DFT results

[r2SCAN] TiMo3Ge7Si (Pm), neutral Ge vacancy (next to 2 Ge, 2 Mo and 2 Ti), 24-atom cell: electronic density of states near the Fermi level (within about 0.4 eV) = 0.489 states/eV per atom
[HISS] Sn₄GeTe₅(11-20) slab (R-3m), 8.8 Å thin film: electron affinity = 3.89 eV
[PBEsol] BaAu2AgGa (I-4m2): lowest ω_opt(Γ) (< 0 if imaginary) = 38.30 1/cm
[PBEsol] barite-type barium chromate(100) slab, 13.5 Å thin film: valence band maximum below the vacuum level = 5.62 eV
[r²SCAN+rVV10] KCrS₂O₈ (P-3), N-for-O substitution (4-fold site), 1 of 24 replaced (remark: doubtful: the run may have ended in a false, metastable or unconverged electronic or spin state): net spin magnetization integrated over the cell = 10 μ_B
[MS-B86bl] Pt₃In (I4/mmm): calculated bandgap energy = 0.00 eV; vs expt.: Pt3In (Cu3Au type, Pm-3m): band gap 0 eV (a metal, no gap)
[HLE16] tribarium silicate (I4/mcm), B-for-Si substitution, 1 of 8 replaced: net spin magnetization integrated over the cell = 0.998 μ_B, largest local spin magnetic moment μ_spin = 0.140 μ_B
[CHGNet 0.3.0 (machine-learned potential)] WInO₄ (I4₁/a): average volume per atom = 12.8 Å³ per atom